Q: What does PBEsol on HSE06 geometries give for the point defect Li_In in c-indium oxide (charge -1, spin 1/2, on the In site with 6 O at a mean 2.19 Å, about C1 symmetry, nucleus: In with 6 O at 2.13 to 2.28 Å, 4.77 Å from the atom with the most spin) (remark: this charge is never the stable one)?
A: The ¹¹⁵In nuclear quadrupole coupling constant is -93.0 MHz and the Voronoi atomic spin population ρ is 0.002 electrons.

Q: What does DD-PBE0 on HSE06 geometries give for a vacancy of Zn next to a vacancy of Zn in InGaZnO4 (P2/m) (Ga and Zn ordered in rows, charge -1, spin 1/2, about C1 symmetry, nucleus: In with 6 O at 2.08 to 2.27 Å, 4.67 Å from the atom with the most spin)?
A: The ¹¹⁵In nuclear quadrupole coupling constant is 242 MHz and the Voronoi atomic spin population ρ is 0.000 electrons.